1. B4Y (P4/mbm), neutral V_Y, 40-atom cell, Y-rich growth conditions: PET-OMat-S (machine-learned potential) ΔEf 4.09 eV
2. CuNaO (I4/mmm), Ni_Cu, site fraction 1/12: PBEsol (remark: doubtful) net μ_spin per cell 1 μB
3. RuPt2 (Immm), neutral Ru vacancy, 27-atom cell, Pt-rich: MS2 (remark: doubtful: it includes the strain energy of another functional's geometry) ΔEf 1.40 eV
4. ZrO2 (P42/nmc), (100) surface, 10.7 Å film: HSE06@PBE electron affinity χ 1.45 eV; vs experiment: ZrO2 (phase not stated): electron affinity 2.07 eV
5. PtSn4-type IrSn4, (110)-oriented surface, 8.5-Å-thick slab: PET-OMAD-S (machine-learned potential) surface energy γ 0.85 J/m^2
6. B1 NY, (110)-oriented surface, 6.9-Å-thick slab: PBEsol ionisation energy 2.92 eV
7. MnCoFe4O8 (F-43m): MACE-MPA-0 (machine-learned potential) bulk modulus B0 152 GPa
8. Cd3S2Se2Zn (P1), neutral V_Cd (next to 2 S and 2 Se), 32 atoms/cell: PBE (remark: doubtful: the moment doesn't fit the electron count, so bands are partly filled on this k-mesh) net μ_spin per cell 0.939 μB, maximum local spin moment 0.144 μB
9. Ge2O6Sn (C2): MACE-MPA-0 (machine-learned potential) G_VRH 16.64 GPa, Hill-averaged Young's modulus 41.13 GPa, largest normal-mode wavenumber at the simulation cell's Brillouin-zone center 803.6 cm⁻¹, isotropic Poisson ratio (VRH) 0.235, polycrystalline longitudinal sound velocity 3.374 km s⁻¹, polycrystalline shear wave velocity 1.985 km s⁻¹
10. CuCrS2 (R3m), (11-20) surface, 3.5 Å film: LDA work function φ 4.88 eV
11. Al4GaSb5 (Imm2), (100)-oriented surface, 8.7-Å-thick slab: HSE06 ionisation energy 5.24 eV
12. AlAs2GaIn2P2 (Fmm2), Fe_Al, site fraction 1/4: r²SCAN length of lattice vector a 8.134 Å, unit cell dimension b 8.188 Å, cell parameter along the c axis 11.59 Å, avg. dopant–NN distance (4 neighbors) 2.403 Å, change in cell volume per atom -0.196 %